r2SCAN on HSE06 geometries run on diamond cubic Si, Cl–S defect pair (Clᵢ–S_Si), charge 0, spin 1/2, about Cs symmetry, nucleus: Si with 4 Si at 2.35 to 2.36 Å, 5.61 Å from the atom with the most spin, mean of 2 alike (remark: the isotropic part lacks core polarization) finished: ²⁹Si Fermi contact term = -35.6 MHz, A_dip(²⁹Si) (A∥ = A_iso + 2A_dip) = -1.90 MHz